Calculated properties

Si dangling bond (backed by three O) with added OH near the interface of SiO2 on Si0.75Ge0.25(001) strained to Si, 3.6 Å into the amorphous SiO2 from interface 2; HSE06 (remark: one site in one model; shallow levels aren't counted; a lower structure may be missing); equilibrium defect charge state across the full band gap of Si0.75Ge0.25: 0.00 e